{"formula": "Mg3WO6", "sg": "R3", "xc": "PBEsol", "θD from the mean sound velocity [K]": 576.9}
{"formula": "Ba2NiAg3Si2", "sg": "P3m1", "case": "on the lattice of Ba2NiCu3Si2", "xc": "r2SCAN", "remark": "doubtful", "θD from the mean sound velocity [K]": 263.1}